crystal, space group, method, remark, heat of formation [eV atom⁻¹]
In4GeO8, "C2/m, no. 12", r2SCAN+rVV10, -, -1.77
Ti2CuAl3, "R-3m, no. 166", HSE06 hybrid DFT, -, -0.43
Sr3Ga2S6, "I4/mmm, no. 139", SCAN+rVV10, -, -1.61
MgV2Te4, "C2/m, no. 12", DFT-LDA, doubtful: it includes the strain energy of another functional's geometry, -0.36
ZrNb5N6, P-6m2, HSE06 hybrid DFT, doubtful: it includes the strain energy of another functional's geometry, -1.33
LaTaO4, I41/a, r2SCAN meta-GGA, -, -3.51
TlMgBiBr6, "P312, no. 149", DFT-LDA, -, -1.26
Sr4GeSeI2, "P2/m, no. 10", r2SCAN meta-GGA, -, -1.66
NaCdIrH6, F-43m, PET-MAD-S 1.6 (machine-learned potential), -, -0.24
RbErTe2, "R-3m, no. 166", r2SCAN meta-GGA, -, -1.58
In2TaAsO8, "Cmmm, no. 65", HSE06 hybrid DFT, -, -1.82
NbPt4, "I4/m, no. 87", GGA-PBEsol, -, -0.54
Ba3SiO5 (tribarium silicate), "I4/mcm, no. 140", GGA-PBEsol, -, -2.98
PtAu, "R-3m, no. 166", DFT-LDA, -, 0.04
MoB4 (molybdenum tetraboride), "P6_3/mmc, no. 194", SevenNet-l3i5 (machine-learned potential), -, -0.17
MgCdZnTe2Se, "C2, no. 5", r2SCAN meta-GGA, -, -0.80